Computed values

Compound & Space group & System & Functional & Remark & Result \\
\hline
oxygen-deficient wurtzite ZnO (6.25% of O sites vacant, no charge compensation) & - & no applied stress or strain, modeled with a Zn48O45 cell & DFT-HSE06 & not checked against measurements & √(C33^D/ρ) 5.99 km s⁻¹ \\
dissociation of adsorbed CH2CHCH into adsorbed CHCHCH and H on the Al/Ir-terminated IrAl(110) surface & - & - & optB88-vdW//rev-vdW-DF2 & not checked against measurements & reaction energy with each species adsorbed separately -0.40 eV \\
Mo(CO)2 + H⁺ + 2e⁻ channel in the electron ionization of gas-phase MoH(CO)2 & - & - & CCSD(T)//ωB97X-D3(BJ) & not checked against measurements; some of this molecule's thresholds have a large triples correction; a ground state's spin is unsure & thermodynamic energy threshold E_thr at 0 K 16.42 eV \\
low-density amorphous InGaZnO4 (4.75 g/cm³) & - & O atom (neighbours Zn at 2.08 Å (which has 4 O), In at 2.08 Å (5 O), In at 2.12 Å (4 O), Ga at 2.12 Å (5 O)), defect-free, melt-quenched sample 6 & r2SCAN ΔSCF & not checked against measurements; a learned potential made the glass & ΔBE(O 1s) relative to the O mean in the defect-free film 0.03 eV \\
surface decomposition of Al(CH3)F2* to Al(CH3)F* + F* on the Al termination of RuAl(100) & - & - & rev-vdW-DF2 & - & length of the breaking Al-F bond in the transition state 3.27 Å; magnitude of the imaginary frequency at the transition state in the rigid-slab approximation 97 cm^-1; net atomic Bader charges summed over the adsorbate in the transition state -0.62 e; zero-point vibrational energy correction to the forward reaction barrier -0.03 eV \\
Bi3Sr4 & I-43d, cubic & at the r2SCAN equilibrium geometry & r2SCAN with spin–orbit coupling & without dispersion, so weakly bound layers or chains may lie too far apart & ρ₀λ figure of merit in the constant-mean-free-path approximation 75.0 ×10⁻¹⁶ Ω m² \\
monoclinic-phase ZrO2(-111) with no adsorbates & - & reaction HfCl4 → HfCl3* + Cl* (dissociative adsorption), cell cross-section 1.33 nm² parallel to the surface & transition-state theory on RPBE//r2SCAN+rVV10 & r2SCAN+rVV10 missed its lab check on barriers; a lower path may exist & base-10 logarithm of the rate constant (s⁻¹) at 100 °C, with the adsorbed state as the initial state 4.4; base-10 logarithm of the rate constant (s⁻¹) at 200 °C, with the adsorbed state as the initial state 6.1; base-10 logarithm of the rate constant (s⁻¹) at 300 °C, with the adsorbed state as the initial state 7.2; base-10 logarithm of the rate constant (s⁻¹) at 400 °C, with the adsorbed state as the initial state 8.0 \\
SiGe (F-43m) with Sn on 3.12% of the Si sites (7.3×10²⁰ cm⁻³) & - & ordered alloy, periodic array of neutral dopants, at the undoped r2SCAN lattice, no spin-orbit coupling & LAK on r2SCAN geometries & not checked against measurements & VBM shift upon doping, with host-core alignment 0.041 eV; Bloch character retained by the valence band edge 98 %; proportion of the VBM wavefunction residing on Sn 3.8 %; EC(doped) − EC(undoped) with the host cores aligned -0.001 eV; spectral weight retained by the conduction band edge 97 %; fraction of the conduction band edge state on tin 1.6 % \\
bare (0001) surface of α-Al2O3 & - & etch step (*F)2(*O)3AlF → the surface without it + AlF3(g) (AlF3 leaving; once the site has reacted with 3 HF), simulation cell with a 1.37 nm² cross-section parallel to the surface & HSE06-D3(BJ)//r2SCAN+rVV10 & not checked against measurements; it's only for a move to another site; other bonds change too & reaction energy to the adsorbed products, before desorption 1.23 eV \\
monoclinic gallia & - & point defect As(O), O site with 3 Ga ligands, mean bond length 1.91 Å, net spin moment 0 μB when the charge is +1 and 1 μB when it is 0, metastable geometry at charge +1 & DFT-HSE06 & a lower electronic state was found; one charge is never the lowest (negative U); such energies were too low in their lab check & vertical optical ionization energy, electron to the conduction band, initial charge state 0 3.03 eV \\
H-adatom-covered β-Mo2N(001) (Mo/N-terminated) & - & 1.08 nm² of surface per periodic cell & rev-vdW-DF2 & - & surface work function at 0.9 adsorbates/nm² 4.16 eV; mean atoms-in-molecules (Bader) net charge per adsorbate at 0.9 per square nanometre -0.43 e; surface work function at 3.7 adsorbates/nm² 4.18 eV; mean atoms-in-molecules (Bader) net charge per adsorbate at 3.7 per square nanometre -0.44 e; surface work function at 5.6 adsorbates/nm² 4.20 eV; mean atoms-in-molecules (Bader) net charge per adsorbate at 5.6 per square nanometre -0.44 e \\
vacuum-separated Hf0.5Zr0.5O2 (010) slab containing 6 cation layers and constructed from the monoclinic structure (space group P21/c) & - & ordering: alternating Hf/Zr planes, biaxial strain: +3%, adsorbates: none & r2SCAN on r2SCAN+rVV10 geometries & not checked against measurements & surface energy γ (mean of both faces, relative to the equally strained crystal) 1.78 J m-2; energy above the unstrained bulk P21/c phase 556.9 meV per cation; relative energy of the identically strained bulk counterpart (unstrained monoclinic P21/c bulk taken as zero) 36.3 meV per cation; magnitude of the vacuum-level offset between the two faces 0.08 eV \\
gas-phase dissociative ionization e⁻ + SiEt(NMe2)2 → Si(NMe2)2⁺ + C2H5 + 2 e⁻ & - & - & B2GP-PLYP-D3(BJ)//ωB97X-D3(BJ) & not checked against measurements & thermodynamic energy threshold E_thr at 0 K 8.93 eV \\
amorphous In-Zn mixed oxide with a molar In-to-Zn ratio of 5:1 & - & O atom (bonded to 1 In and 3 Zn; 3.57 Å from the defect) at an O vacancy holding one H (charge +1; as H on metal; the missing O was bonded to 1 In and 2 Zn; nearest metals In at 1.8 Å, Zn at 2.1 Å, Zn at 2.7 Å, In at 3.6 Å and In at 3.6 Å) & HSE06 on r2SCAN geometries & such values missed their lab check; a learned potential made the glass & ¹⁷O quadrupole coupling constant (C_Q) -2.94 MHz \\
the gas-phase dissociative ionization e⁻ + ScCl2I → ScCl2 + I⁺ + 2 e⁻ & - & - & ωB97M-V//ωB97X-D3(BJ) & not checked against measurements; unsure, as CCSD(T) disagrees; includes a large, rough spin-orbit shift & thermodynamic energy threshold E_thr at 0 K 13.84 eV \\
bare Ru(0001) slab & - & MoO2Cl2 adsorbed on a full inhibitor layer of butanal (bound by butanal → C4H7O* + ½ H2; 3.8 per nm²), less one molecule per cell,, cell footprint 1.57 nm² & transition-state theory on rev-vdW-DF2//r2SCAN+rVV10 & not checked against measurements; with estimated vibrations & kB T² d ln k_des/dT for molecular desorption at 400 °C 2.60 eV; log10 of the molecular desorption rate constant in s⁻¹ at 250 °C -7.7; log10 of the molecular desorption rate constant in s⁻¹ at 400 °C -2.0; log10 of the molecular desorption rate constant in s⁻¹ at 550 °C 1.5 \\
rhombohedral YOF & R-3m & interstitial Ru & DD-RSH-CAM & - & nearest-neighbour Ru–O distance, charge state -2 2.14 Å \\
bare GaAs(110) & - & recoil ejection of As from the surface, kick along the outward normal to the As atom, which has 3 As-Ga bonds to the surface and is outermost, 1.35 nm² cell at 0 K, one trajectory after a recoil of 7.916 eV & r2SCAN molecular dynamics & - & attractive force drawing As back to the surface after 13.18 fs 2.81 eV/Å; attractive force drawing As back to the surface after 24.25 fs 3.60 eV/Å; attractive force drawing As back to the surface after 39.73 fs 3.14 eV/Å; attractive force drawing As back to the surface after 58.73 fs 2.57 eV/Å; attractive force drawing As back to the surface after 81.86 fs 1.67 eV/Å; attractive force drawing As back to the surface after 109.38 fs 0.94 eV/Å \\
amorphous MoO3 with 4.1 OH per nm² (a model of molybdenum's native oxide) & - & reaction O-H* + HfCp(OMe)3 → O-Hf(OMe)3* + CpH (HfCp(OMe)3 = (cyclopentadienyl)trimethoxohafnium), 1.46 nm² cell, gas at 10 Pa & transition-state theory on rev-vdW-DF2//r2SCAN+rVV10 & this method missed its lab check on sticking probabilities; includes a rearrangement of the surface; one patch of a glass that a learned potential made; with estimated vibrations & log₁₀ of the net reaction rate per surface site (s⁻¹) at 150 °C, side reactions ignored 3.6; log₁₀ of the net reaction rate per surface site (s⁻¹) at 250 °C, side reactions ignored 2.8; log₁₀ of the net reaction rate per surface site (s⁻¹) at 350 °C, side reactions ignored 1.6; log₁₀ of the net reaction rate per surface site (s⁻¹) at 450 °C, side reactions ignored 0.7 \\
the gas-phase reaction Hf(CH3)2Cp2 + C6H5OH → Hf(OC6H5)(CH3)Cp2 + CH4 & - & second reactant: a molecular model of a phenolic hydroxyl; surface modeled: an oxidised carbon mask, or a resist & transition-state theory with Eckart tunneling on PBE0-D3(BJ)//ωB97X-D3(BJ) & not checked against measurements & log10 of the bimolecular rate constant in cm³/(molecule·s) at 100 °C (high-pressure limit) -20.0; log10 of the bimolecular rate constant in cm³/(molecule·s) at 200 °C (high-pressure limit) -19.5; log10 of the bimolecular rate constant in cm³/(molecule·s) at 300 °C (high-pressure limit) -19.1; log10 of the bimolecular rate constant in cm³/(molecule·s) at 400 °C (high-pressure limit) -18.8 \\
bare TiN(100) & - & tricarbonyl(trimethylenemethane)ruthenium adsorbed, 1.16 nm² cell & rev-vdW-DF2//r2SCAN+rVV10 & not checked against measurements & molecular E_ads, negative for exothermic adsorption -1.04 eV \\
CuAu-type In0.5Ga0.5As & - & interstitial Na diffusion, an ordered alloy, path: the lowest for long-range travel within one plane, charge +1 & DFT-r2SCAN & not checked against measurements & migration barrier Em 0.80 eV \\
•N≡Si2Ga center near the Si3N4 interface with polar GaN surfaces & - & 1.3 Å into the amorphous Si3N4 from interface 1, the Ga face, (0001), of GaN against Si3N4, total charge 0, reaction: N-H + H′2 → N-H′ + HH′ & RPBE & one path at one site in one model; an end point may not be fully relaxed; more than one step, with one saddle converged; not checked against measurements & Ea (forward) 1.24 eV \\
amorphous indium gallium zinc oxide with an atomic ratio of In:Ga:Zn = 1:3:6 & - & Ga atom (neighbours O at 1.80, 1.89 and 1.89 Å; H at 1.60 Å; nearest metal Zn at 3.04 Å; 1.6 Å from the defect) at an O vacancy holding two H (charge +2; as one H on metal and a hydroxyl; the missing O was bonded to 1 Ga and 3 Zn; nearest metals Ga at 1.7 Å, Zn at 2.0 Å, Zn at 2.1 Å, Zn at 2.4 Å and Ga at 3.3 Å) & HSE06 ΔSCF on r2SCAN geometries & not checked against measurements; a learned potential made the glass; includes a lasting rearrangement of the glass; without the cell's charged background, about 0.2 eV higher per unit of positive charge & ΔBE(Ga 2p) relative to the Ga mean in the defect-free film 0.73 eV \\
rutile cell of 8 TiO2 formula units with 2 Ti replaced with Sc and 1 O atom removed & - & (001) film held at -2% biaxial epitaxial strain, most favorable configuration found, Imm2 (No. 44) & r2SCAN+rVV10 & not checked against measurements & strain-induced energy change ΔE from the zero-stress state 24.5 meV per formula unit; average in-plane stress (tensile positive) -6.2 GPa \\
bare Mo(110) slab & - & reaction [C4H9S]* + SiH3(NiPr2) → NiPr2* + [C4H9S]SiH3 (SiH3(NiPr2) = (diisopropylamino)silane) at a full inhibitor layer of butanethiol (bound by BuSH → C4H9S* + ½ H2; 5.9 per nm²), lateral cell area 1.54 nm², under 10 Pa of gas & transition-state theory on optB88-vdW//r2SCAN+rVV10 & not checked against measurements; from a constrained structure, not a true saddle; with estimated vibrations & log10 of the surface reaction rate constant relative to the adsorbed state, k in s⁻¹, T = 250 °C -64.6 \\
gas-phase EI fragmentation CF3SF5 + e⁻ → [SF5CF2]⁺ + F + 2e⁻ & - & parent molecule: trifluoromethylsulfur pentafluoride & PBE0-D3(BJ)//ωB97X-D3(BJ) & not checked against measurements & thermodynamic energy threshold E_thr at 0 K 14.22 eV \\
perovskite cell of 8 SrTiO3 units with 5 of its titanium atoms replaced by zirconium & - & one SQS supercell relaxed to zero stress, P1 symmetry, pseudocubic a ≤ b ≤ c & DFT-PBEsol & the same calculation in PBEsol on the r2SCAN+rVV10 structure missed its lab check & electronic dielectric constant along a 5.00; electronic dielectric constant ε∞ along b 5.13; high-frequency relative permittivity parallel to the c axis 5.01 \\
hexagonal gallium(III) nitride & - & point defect Li(Ga), charge 0, spin 1, about Cs symmetry, nucleus: Ga with 4 N at 1.92 to 1.94 Å, 1.94 Å from the atom with the most spin, mean of 3 alike & DFT-HSE06 & the isotropic part lacks core polarization & isotropic hf interaction constant a of ⁶⁹Ga -51.8 MHz; ⁶⁹Ga anisotropic hyperfine parameter b (A∥ = a + 2b) 0.69 MHz \\
the gas-phase dissociative ionization e⁻ + SiH(NMe2)2 → SiH(NMe2) + NMe2⁺ + 2 e⁻ & - & - & PBE0-D3(BJ)//ωB97X-D3(BJ) & not checked against measurements; a ground state's spin is unsure; the ion is taken intact, though it has a lower isomer & thermodynamic energy threshold E_thr at 0 K 10.94 eV \\
amorphous SiO2 with 4.1 OH per nm² & - & HfCl4 adsorbed on a full inhibitor layer of butanoic acid (bound by nPrCOOH + OH* → C4H7O2* + H2O; 3.4 per nm²), less one molecule per cell,, 1.45 nm² cell, gas at 10 Pa & transition-state theory on rev-vdW-DF2//r2SCAN+rVV10 & not checked against measurements; one patch of a glass that a learned potential made; the slab has a lower form; with estimated vibrations & log10(θ) at adsorption-desorption equilibrium for the intact molecule, 250 °C, reactions ignored 0.0 \\
orthorhombic Pca2₁ HfO2 with Zr on 25% of cation sites, the dopants ordered in consecutive neighbouring cation planes perpendicular to the polar phase's b axis & - & mechanically free, Hf24Zr8O64 cell, homogeneous polarization reversal along the pathway through the tetragonal polymorph & r2SCAN+rVV10 & not checked against measurements & polarization switching barrier 73.8 meV per formula unit; energy offset of the reversed-polarization state from the starting state, without dopant migration -0.1 meV per formula unit; spontaneous polarisation along c, taken as half the switched charge 53.8 μC/cm2 \\